Within r²SCAN, O-site C with added H close to the a-SiO₂/a-InGaZnO₄ interface (1.7 Å into the amorphous InGaZnO4 from interface 1) (remark: one site in one model; one charge is only metastable; the passivant doesn't stay bonded at the defect; includes a wider rearrangement of the stack; an unsure charge correction; the same calculation in HSE06 missed its lab check) is found to have a +5/+4 CTL referenced to the VBM of amorphous InGaZnO₄ of 3.28 eV.